| compound | space group | case | theory | volume [Å³/atom] |
|---|---|---|---|---|
| SrSc2TiO6 | P4/mmm | - | r²SCAN | 13 |
| Mo3Rh | Pm-3n | ε_biax = +1.5% in the (110) plane | r²SCAN | 15 |
| ZrNbAg6 | Amm2 | - | r²SCAN | 18 |
| Mg5PdIn | P4/mmm | - | HSE06 | 21 |